- hexagonal LaCu2 in No. 191, (11-20) facet, 10.7 Å thick film: PBE calculated bandgap energy 0.00 eV
- tetragonal CsZr2As2 in No. 139: PBEsol calculated bandgap energy 0.00 eV
- BaSnS2, (010) film, around 12 angstroms thick, outermost barium swapped out for strontium: PBE calculated bandgap energy 1.74 eV
- In2Ga2S3Te in Cm: LDA calculated bandgap energy 0.49 eV